PBEsol gives the (100) facet of Ni<sub>4</sub>Zn<sub>3</sub>Ge (I4/mmm, tetragonal) (film 7.7 angstroms in thickness) an E<sub>surf</sub> of 1.62 J/m^2.

MACE-MPA-0 (machine-learned potential) predicts that the (11-20) facet of NiAgCu<sub>2</sub> (R3m, rhombohedral) (film 3.9 angstroms in thickness) has an E<sub>surf</sub> of 1.28 J/m^2.

PBEsol gives the (010) facet of Pb<sub>5</sub>SSe<sub>2</sub>Te<sub>2</sub> (C2/m, monoclinic) (film 8.8 angstroms in thickness) an E<sub>surf</sub> of 0.33 J/m^2.

SOGGA gives the (001) facet of alpha-Po (film 9.9 angstroms in thickness) (remark: doubtful: it includes the strain energy of another functional's geometry) an E<sub>surf</sub> of 0.24 J/m^2.

PBEsol gives the (001) facet of Y<sub>2</sub>GaTe (Cmcm, orthorhombic) (film 10.3 angstroms in thickness) an E<sub>surf</sub> of 1.14 J/m^2.

PBEsol predicts that the (100) surface of CaRh2Ge2 (P4/nmm) (4.2 Å film) has an E<sub>surf</sub> of 1.31 J/m^2.

SevenNet-l3i5 (machine-learned potential) gives the (010) facet of GaAlAsSb (Pmm2, orthorhombic) (film 6.3 angstroms in thickness) an E<sub>surf</sub> of 0.51 J/m^2.

r2SCAN predicts that the (010) facet of Cu<sub>5</sub>Sb (C2/m, monoclinic) (film 5.6 angstroms in thickness) has an E<sub>surf</sub> of 1.13 J/m^2.

SevenNet-l3i5 (machine-learned potential) gives a (100)-oriented surface of dittmarite-type KH2NiPO5 (5.5 Å slab) an E<sub>surf</sub> of 0.42 J/m^2.

r2SCAN gives a (010)-oriented surface of barytocalcite Ba0.5Ca0.5CO3 (10.4 Å slab) an E<sub>surf</sub> of 0.85 J/m^2.

LDA gives the (10-10) facet of Ru<sub>2</sub>RhAl<sub>3</sub> (P-3m1, trigonal) (film 18.2 angstroms in thickness) (remark: doubtful: it includes the strain energy of another functional's geometry) an E<sub>surf</sub> of 3.00 J/m^2.

HISS gives the (100) facet of Na<sub>3</sub>H<sub>2</sub>I (Immm, orthorhombic) (film 8.6 angstroms in thickness) (remark: doubtful: it includes the strain energy of another functional's geometry) an E<sub>surf</sub> of 0.28 J/m^2.

SevenNet-l3i5 (machine-learned potential) predicts that the (101) facet of Mg<sub>4</sub>GaSn (P4/mmm, tetragonal) (film 15.2 angstroms in thickness) has an E<sub>surf</sub> of 0.42 J/m^2.

HISS gives the (100) surface of RuCo2Ni2 (C2/m) (3.6 Å film) (remark: doubtful: it includes the strain energy of another functional's geometry) an E<sub>surf</sub> of 1.87 J/m^2.

PBEsol gives the (010) facet of InAl<sub>4</sub>As<sub>3</sub>Sb<sub>2</sub> (Cm, monoclinic) (film 6.3 angstroms in thickness) an E<sub>surf</sub> of 0.68 J/m^2.

HISS+SOC predicts that the (100) surface of Ni2GaGe2 (Pmmn) (4.0 Å film) (remark: doubtful: it includes the strain energy of another functional's geometry) has an E<sub>surf</sub> of 1.12 J/m^2.

SevenNet-0 (machine-learned potential) predicts that the (110) surface of Ti3MoCu2 (P4/mmm) (8.9 Å film) has an E<sub>surf</sub> of 1.56 J/m^2.

PBEsol gives the (101) facet of BaZnTiSe<sub>4</sub> (P4/nbm, tetragonal) (film 9.6 angstroms in thickness) an E<sub>surf</sub> of 0.46 J/m^2.

r2SCAN gives the (110) facet of ScCr<sub>2</sub>Te<sub>4</sub> (C2/m, monoclinic) (film 11.3 angstroms in thickness) an E<sub>surf</sub> of 0.57 J/m^2.

PBEsol gives the (100) surface of Ni8Cu3 (C2/m) (7.5 Å film) an E<sub>surf</sub> of 2.69 J/m^2.

PBEsol+SOC gives the (110) facet of Heusler TiCo<sub>2</sub>Al (Fm-3m, cubic) (film 4.1 angstroms in thickness) (remark: doubtful: it includes the strain energy of another functional's geometry) an E<sub>surf</sub> of 2.35 J/m^2.

HISS gives the (10-10) facet of YNb<sub>2</sub>B<sub>6</sub> (P6/mmm, hexagonal) (film 18.8 angstroms in thickness) (remark: doubtful: it includes the strain energy of another functional's geometry) an E<sub>surf</sub> of 4.08 J/m^2.

MACE-MPA-0 (machine-learned potential) predicts that the (110) facet of TiNb<sub>2</sub>CN<sub>2</sub> (I4/mmm, tetragonal) (film 8.7 angstroms in thickness) has an E<sub>surf</sub> of 1.36 J/m^2.

SevenNet-0 (machine-learned potential) gives the (100) surface of La2AgCu (Pmn21) (7.0 Å film) an E<sub>surf</sub> of 0.63 J/m^2.